Simulation summary

According to HSE06+D3(BJ), AsS (#225) (at 4.5 GPa) (remark: doubtful: it includes the strain energy of another functional's geometry) has an enthalpy relative to the C2/c structure of 308.3 meV/atom.